r2SCAN+rVV10 predicts that AgCl2F4FrSn (C2) has a volume per atom of 24.7 A^3/atom. r2SCANh predicts that double perovskite Ba2MgO6U (+3% biaxial (111) strain at constant perpendicular cell length) has a calculated direct gap E_g,dir of 3.296 eV. r2SCAN meta-GGA predicts that Ca2BiGaS5 (Cmc21) (at 6 GPa) has a directionally averaged hole effective mass (harmonic mean) of 0.611 m_e. HSE06 hybrid DFT predicts that Al2B2Ru3 (Cmmm) has a volume per atom of 11.0 A^3/atom. r2SCAN+D3(BJ) gives C9H3Br2NO2S (C2/c) a calculated E_gap of 2.88 eV. HSE06 hybrid DFT predicts that HfRb4Se4 (I-42m) (+0.75% biaxial strain parallel to (001)) has a volume per atom of 51.5 A^3/atom. GGA-PBEsol predicts that La2NiZnO6 (C2/m) has an a-axis lattice constant of 9.362 Å, a b of 5.389 Å, a unit cell dimension c of 5.511 Å, a D_calc of 7.300 g/cm^3, a mean nearest-neighbour (NN) spacing of 1.994 Å and a conventional unit-cell parameter β of 125.4 degrees. r2SCAN meta-GGA gives AgBN4Si4 (P-43m) (remark: without LO-TO splitting) a maximum zone-center phonon frequency (no LO-TO splitting) of 1255 1/cm. r2SCAN meta-GGA gives As2Ga6NP3 (Pm) a volume per atom of 19.3 A^3/atom. TM predicts that MnPd2Zn (Fm-3m) has a magnetic moment per atom of 1.10 Bohr magnetons per atom. MS-B86bl predicts that BiNiPd6 (P4/mmm) ([001] axis strained uniaxially by -1%) has a density of states within about 0.2 eV of the Fermi energy of 0.996 states/eV per atom, a spin polarization near the Fermi level of -39.79 % and a largest on-site spin moment of 1.161 μB. rev-vdW-DF2 predicts that demicheleite-(I) (bismuth sulfide iodide) (remark: doubtful) has a directionally averaged hole effective mass (harmonic mean) of 0.683 m_e.